We ran r2SCAN on r2SCAN+rVV10 geometries on a Br atom (bonded to 2 Hf of the surface) of reacted Br2 (split into Br (on Hf) and Br (on O)) on clean (-111)-oriented monoclinic HfO2 surface (surface coverage 0.76 nm⁻²) (remark: other products may be lower) and found that its ground-state partial charge on Br from Bader analysis is -0.67 e, its net Bader charge of the core-ionized bromine atom, core-hole charge included is 0.06 e and its gain in QTAIM electron population of the adsorbate due to the core hole (exaggerates the charge transfer) is 0.25.